Simulation summary

orthorhombic La₇Sc (401) surface in No. 65 by PET-MAD, on structures that it relaxed and DFT didn't (remark: on (401), next to La) -> barrier to splitting gaseous CH4 by a learned potential, which relaxed the structures 0.79 eV, transition-state energy for splitting CH4 by a learned potential, which relaxed the structures 0.79 eV